Calculated properties

Formula; Space group; Method; Remark; Total magnetic moment per atom [μ_B/atom]
NaLaSnTe3; Imm2; r2SCAN+rVV10; -; 0.0
BiAsO3; Cc; HSEsol; -; 0.0
InRh₂Lu; #225; DFT-r2SCAN; -; 0.0
GaFe₃AsTe₃; #164; DFT-r2SCAN; the magnetic order is undecided; 0.9
Zn₂MgO₃; #44; DFT-HSE06; -; 0.0
Cs2SrSiS4; P21/c; DFT-r2SCAN; -; 0.0
Al₄Cu₂Ru; #166; DFT-PBEsol; -; 0.0
RhTe; #166; r2SCAN+D4; -; 0.0